Computed values

formula & system & method & remark & ΔE$_{TS}$ relative to the clean surface (gas-phase reference for both) [eV] \\
\hline
reaction RuCp2* → Ru(Cp)* + (Cp)* on Ru(0001) precovered with 7.5 CO per nm² & cell cross-section 1.59 nm^2 & r2SCAN+rVV10//rev-vdW-DF2 & the same calculation in rev-vdW-DF2 missed its lab check on clean surfaces' barriers; DFT didn't follow the whole path; the clean surface's value is doubtful & -0.46 \\
the reaction MoCp2Cl2* → Mo(cyclo[CCHCHCHCH])CpCl2* + H* on Mo(110) precovered with 3.4 C2H5 per nm² & 1.75 nm² cell & rev-vdW-DF2 & this method missed its lab check on clean surfaces' barriers; further bonds break past the saddle & 0.09 \\